crystal; functional; remark; result
the Σ33 (441)[1-10] symmetric tilt grain boundary in fcc Au; DFT-r2SCAN; not checked against measurements; "work of separation from the relaxed surface energies of the pristine crystal 1.71 J/m²; work of cohesion of the perfect crystal across the grain-boundary planes 2.07 J/m²"
the Σ9 (110) twist grain boundary in bcc W; DFT-r2SCAN; not checked against measurements; "work of separation from the relaxed surface energies of the pristine crystal 5.46 J/m²; work of cohesion of the perfect crystal across the grain-boundary planes 7.06 J/m²"
the Σ51 (551)[1-10] symmetric tilt grain boundary in rock-salt TiN; DFT-r2SCAN; not checked against measurements; "work of separation from the relaxed surface energies of the pristine crystal 3.87 J/m²; work of cohesion of the perfect crystal across the grain-boundary planes 6.03 J/m²"
Σ11 (77-1)/(-5-57)[1-10] asymmetric tilt grain boundary in rock-salt MgO; DFT-r2SCAN; not checked against measurements; "work of separation from the relaxed surface energies of the pristine crystal 4.48 J/m²; work of cohesion of the perfect crystal across the grain-boundary planes 6.95 J/m²"
Σ7 (321)[-111] symmetric tilt grain boundary in bcc Nb; DFT-r2SCAN; not checked against measurements; "work of separation from the relaxed surface energies of the pristine crystal 3.87 J/m²; work of cohesion of the perfect crystal across the grain-boundary planes 4.88 J/m²"
the Σ3 (771)/(113)[1-10] asymmetric tilt grain boundary in diamond-cubic Si; DFT-r2SCAN; not checked against measurements; "work of separation from the relaxed surface energies of the pristine crystal 3.10 J/m²; work of cohesion of the perfect crystal across the grain-boundary planes 3.49 J/m²"
the Σ33 (118)[1-10] symmetric tilt grain boundary in fcc Al; DFT-r2SCAN; not checked against measurements; "work of separation from the relaxed surface energies of the pristine crystal 1.60 J/m²; work of cohesion of the perfect crystal across the grain-boundary planes 2.22 J/m²"
the Σ3 (552)/(112)[1-10] asymmetric tilt grain boundary in fcc Rh; DFT-r2SCAN; not checked against measurements; "work of separation from the relaxed surface energies of the pristine crystal 4.56 J/m²; work of cohesion of the perfect crystal across the grain-boundary planes 5.18 J/m²"
the (221)[1-10] symmetric tilt grain boundary in β-Sn; DFT-r2SCAN; "not checked against measurements; r2SCAN puts another bulk phase lower; the boundary is a wide layer"; work of separation from the relaxed surface energies of the pristine crystal 0.84 J/m²
the Σ7 (111) twist grain boundary in diamond-cubic C; DFT-r2SCAN; not checked against measurements; "work of separation from the relaxed surface energies of the pristine crystal 6.55 J/m²; work of cohesion of the perfect crystal across the grain-boundary planes 9.87 J/m²"
Σ7 (21-30)[0001] symmetric tilt grain boundary in hcp Ti; DFT-r2SCAN; "not checked against measurements; r2SCAN puts another bulk phase lower; a lower structure may exist; may depend on the cell's size; the boundary is a wide layer"; work of separation from the relaxed surface energies of the pristine crystal 3.61 J/m²
(415̄2) twin in WC-type MoP; DFT-r2SCAN; not checked against measurements; "work of separation from the relaxed surface energies of the pristine crystal 2.88 J/m²; work of cohesion of the perfect crystal across the grain-boundary planes 4.77 J/m²"
Σ3 (557̄)/(1̄1̄3)[11̄0] ATGB in fcc Ag; DFT-r2SCAN; "not checked against measurements; may depend on the cell's size"; work of separation from the relaxed surface energies of the pristine crystal 1.69 J/m²
the Σ83 (119)[1-10] symmetric tilt grain boundary in fluorite CoSi2; DFT-r2SCAN; "not checked against measurements; may include another fault beside the boundary; a lower structure may exist"; work of separation from the relaxed surface energies of the pristine crystal 3.93 J/m²
beta-Ga₂O₃ (2̄01) twin GB; DFT-r2SCAN; not checked against measurements; "work of separation from the relaxed surface energies of the pristine crystal 1.89 J/m²; work of cohesion of the perfect crystal across the grain-boundary planes 2.15 J/m²"
Σ21 (4-21)[11-2] symmetric tilt grain boundary in diamond-cubic Ge; DFT-r2SCAN; not checked against measurements; "work of separation from the relaxed surface energies of the pristine crystal 1.68 J/m²; work of cohesion of the perfect crystal across the grain-boundary planes 2.34 J/m²"